YScFe₄ [F-43m] by r²SCAN + SOC → spin contribution to the magnetization 0.88 T
CrAg₇ [Fm-3m] by r²SCAN + SOC → spin contribution to the magnetization 0.38 T
NbFe2Ru [F-43m] by r²SCAN + SOC → spin contribution to the magnetization 1.07 T
Heusler Co₂TaAl by r²SCAN + SOC → spin contribution to the magnetization 0.45 T; vs experiment: saturation moment per atom 0.375 μB (L2_1)
MnCo₂ [Fd-3m] by r²SCAN + SOC → spin contribution to the magnetization 2.37 T
ScCrZn₄ [F-43m] by r²SCAN + SOC → spin contribution to the magnetization 0.38 T
MnPd₃Zn₁₂ [P4/mmm] by r²SCAN + SOC → spin contribution to the magnetization 0.18 T
MnFe5Ni6 [Cmmm] by r²SCAN + SOC → spin contribution to the magnetization 1.89 T
KNaWF₆ [P-31c] by r²SCAN + SOC (remark: may be wrong, to judge by measurements) → spin contribution to the magnetization 0.15 T
TlGd(PO4)2 [I-4m2] by r²SCAN + SOC → spin contribution to the magnetization 0.56 T
V12MnGa3 [Pmmm] by r²SCAN + SOC → spin contribution to the magnetization 0.18 T
CrRh₇ [Fm-3m] by r²SCAN + SOC → spin contribution to the magnetization 0.20 T